Task: estimate the PBEsol ΔSCF on r2SCAN+rVV10 geometries result for a surface Mg atom (bonded to 5 O; 1.1 Å below the adsorbate-free surface's top heavy atom; one of 2 alike) beside intact adsorbed SiCl4 on (111) facet of MgO, hydroxylated to 13.1 bridging OH per nm² (adsorbed at a surface density of 1.09 × 10¹⁴ per cm²) (remark: its lab check passed, but had no case like this; its calibration, in a metal, may not carry over; a bond of the surface opens).
Answer: Mg 2p3/2 binding energy (referenced to the vacuum level of the adsorbate-free surface, calibrated to one measured line) 51.65 eV